{"compound": "F-43m BAs(110) on Cmcm CaSO4(001)", "method": "r²SCAN+rVV10", "interfacial work of separation [J m⁻²]": 0.226, "d_min (film–substrate) [Å]": 2.95, "dipole-induced potential shift at the interface [eV]": 0.0101}
{"compound": "monoclinic Al2O3(100)/orthorhombic CoAsS(100) interface, fit 2", "method": "r²SCAN+rVV10", "interfacial work of separation [J m⁻²]": 0.412, "d_min (film–substrate) [Å]": 2.86, "dipole-induced potential shift at the interface [eV]": 0.208}
{"compound": "cubic Al(110)/cubic Rb2Se(110) interface, fit 3", "method": "r²SCAN+rVV10", "remark": "this method failed a lab check: work of separation", "interfacial work of separation [J m⁻²]": 0.748}
{"compound": "hexagonal CdSe(10-10)/cubic PbS(111) interface", "method": "r²SCAN+rVV10", "interfacial work of separation [J m⁻²]": 0.519, "d_min (film–substrate) [Å]": 2.62, "dipole-induced potential shift at the interface [eV]": 1.06}
{"compound": "orthorhombic ThSe2(001)/hexagonal BN(0001) interface", "method": "r²SCAN+rVV10", "interfacial work of separation [J m⁻²]": 0.346, "d_min (film–substrate) [Å]": 3.22, "dipole-induced potential shift at the interface [eV]": 1.84}
{"compound": "orthorhombic Sc2S3(001)/cubic InP(110) interface", "method": "r²SCAN+rVV10", "interfacial work of separation [J m⁻²]": 0.487, "d_min (film–substrate) [Å]": 2.73, "dipole-induced potential shift at the interface [eV]": -0.313}
{"compound": "hexagonal YbSi2(11-21)/hexagonal Cd(10-10) interface, fit 2", "method": "r²SCAN+rVV10", "interfacial work of separation [J m⁻²]": 1.24, "d_min (film–substrate) [Å]": 2.70, "Φ(YbSi2) − Φ(Cd) [eV]": -1.16}
{"compound": "tetragonal SrHCl(001)/tetragonal BaTiO3(100) interface", "method": "r²SCAN+rVV10", "interfacial work of separation [J m⁻²]": 0.728, "d_min (film–substrate) [Å]": 2.59, "dipole-induced potential shift at the interface [eV]": -0.569}
{"compound": "cubic ScB12(100)/cubic MgAg(100) interface", "method": "r²SCAN+rVV10", "interfacial work of separation [J m⁻²]": 2.38, "d_min (film–substrate) [Å]": 2.17, "Φ(ScB12) − Φ(MgAg) [eV]": 1.57}
{"compound": "P63/mmc Ho(0001) on R-3m GeSb2Te4(0001)", "method": "r²SCAN+rVV10", "remark": "this method failed a lab check: work of separation", "interfacial work of separation [J m⁻²]": 1.63}
{"compound": "orthorhombic Ba3P4(110)/hexagonal ZnO(0001)B interface, fit 3", "method": "r²SCAN+rVV10", "interfacial work of separation [J m⁻²]": 1.58, "d_min (film–substrate) [Å]": 2.19}
{"compound": "cubic Na(110)/cubic YPt2(111) interface", "method": "r²SCAN+rVV10", "interfacial work of separation [J m⁻²]": 1.52, "d_min (film–substrate) [Å]": 2.78, "Φ(Na) − Φ(YPt2) [eV]": -2.02}